DFT results

DFT (PBEsol) run on ordered TiTaSi0.25Ge0.75 (space group Amm2, No. 38), +1.2% (100) biaxial strain finished: lattice constant a = 5.288 Å, lattice constant b = 5.377 Å, lattice constant c = 14.25 Å, density = 9.518 g/cm³, mean distance to the nearest neighbour = 2.626 Å, shortest distance from Ge to its first shell of neighbours = 2.616 Å
hybrid DFT (HSE06) run on In2C3N6 (space group C2/m, No. 12), -1.5% axial strain in the [100] direction finished: lattice constant a = 13.29 Å, lattice constant b = 3.704 Å, lattice constant c = 5.206 Å, density = 4.535 g/cm³, mean distance to the nearest neighbour = 1.382 Å, shortest distance from C to its first shell of neighbours = 1.177 Å
DFT (r2SCAN) run on ordered In0.25Ga0.25Al0.5N (space group Amm2, No. 38), -0.5% (001) biaxial strain finished: lattice constant a = 3.204 Å, lattice constant b = 6.425 Å, lattice constant c = 9.189 Å, density = 5.171 g/cm³, mean distance to the nearest neighbour = 1.926 Å, shortest distance from In to its first shell of neighbours = 2.091 Å
DFT (r2SCAN) run on Ga4CO4 (space group I-4) finished: lattice constant a = 7.071 Å, lattice constant c = 4.647 Å, density = 5.073 g/cm³, mean distance to the nearest neighbour = 1.884 Å